At the DFT-LDA level, GeCl2 (Pnma) shows a formation energy from the elements of -0.91 eV/atom.

At the r2SCAN meta-GGA level, trigonal Pd₂Ga₃ (P-3m1) shows a formation energy from the elements of -0.54 eV/atom.

At the r2SCAN+D3(BJ) level, monoclinic AgGeSeS₂ (C2/m) shows a formation energy from the elements of -0.25 eV/atom.

At the rVV10 level, monoclinic Se₂F (C2/m) shows a formation energy from the elements of -0.63 eV/atom.

According to DFT (PBEsol), TaSn3S5Se3 (Pm) (remark: doubtful: it includes the strain energy of another functional's geometry) has a formation energy from the elements of -0.49 eV/atom.

At the DFT (PBEsol) level, tetragonal Mg₂AgGaTe₄ (I-42m) shows a formation energy from the elements of -0.51 eV/atom.

According to r2SCAN meta-GGA, orthorhombic Sr₂IrPdN₂ (Pmmm) has a formation energy from the elements of -0.67 eV/atom.

At the r2SCAN meta-GGA level, rhombohedral P₄Te₃ (R-3m) (remark: doubtful: it relaxed to a cell whose proportions differ from the given one's by over 8%) shows a formation energy from the elements of 0.29 eV/atom.

According to MS-B86bl, RhAl3 (P63/mmc) has a formation energy from the elements of -0.67 eV/atom.

According to r2SCAN+D3(BJ), orthorhombic Ti₂N₂O (Cmc2₁) (remark: doubtful: it includes the strain energy of another functional's geometry) has a formation energy from the elements of -2.02 eV/atom.

According to HSE06 hybrid DFT, LaTlO3 (P63/mmc) has a formation energy from the elements of -2.10 eV/atom.

According to DFT (PBEsol), Ti5Ir (P4/mmm) has a formation energy from the elements of -0.31 eV/atom.

According to HSE06+D3(BJ), monoclinic Zr₂PbGeS₆Se₂ (Cm) has a formation energy from the elements of -1.05 eV/atom.

According to r2SCAN meta-GGA, In2Si2O7 (P21/c) has a formation energy from the elements of -2.51 eV/atom.

At the r2SCAN meta-GGA level, rhombohedral LaPtSi₂ (R-3m) shows a formation energy from the elements of -1.01 eV/atom.

At the r2SCAN meta-GGA level, rhombohedral Y₂CS (R3m) shows a formation energy from the elements of -1.51 eV/atom.

At the DFT (PBEsol) level, rhombohedral RbLuIn₂I₆ (R3) shows a formation energy from the elements of -1.16 eV/atom.

At the HSE06 hybrid DFT level, VFe4AlSn2 (R-3m) (remark: doubtful: it includes the strain energy of another functional's geometry) shows a formation energy from the elements of 0.44 eV/atom.

According to r2SCAN meta-GGA, NaLi3ZrSe4 (P-43m) has a formation energy from the elements of -1.40 eV/atom.

According to optB86b-vdW, BaAu2Bi2 (P21/m) (remark: doubtful: it includes the strain energy of another functional's geometry) has a formation energy from the elements of -0.53 eV/atom.

At the DFT (PBEsol) level, CdZn3S4 (Amm2) shows a formation energy from the elements of -0.76 eV/atom.

At the HSE06 hybrid DFT level, hexagonal KLuO₂ (P6₃/mmc) shows a formation energy from the elements of -2.83 eV/atom.

At the r2SCAN+rVV10 level, SnSTe (C2/m) shows a formation energy from the elements of -0.32 eV/atom.

At the rev-vdW-DF2 level, tetragonal LiGaS₂ (I-42d) shows a formation energy from the elements of -1.15 eV/atom.